DFT results

Task: estimate the r2SCAN result for YbTl2P4O12 (space group #82).
Answer: energy of formation -2.32 eV/atom